Calculated properties

PBEsol on HSE06 geometries predicts that a complex of fluorine at the oxygen position and fluorine at the oxygen position in alpha-quartz GeO2 (charge +1, spin 1/2, about C1 symmetry, nucleus: Ge with 3 O at 1.73 to 2.08 Å, part of the defect and with the most spin) (remark: this charge is never the stable one) has a quadrupole coupling eQVzz/h of ⁷³Ge of -75.0 MHz and a net spin on the atom (in its Voronoi cell) of 0.457 electrons.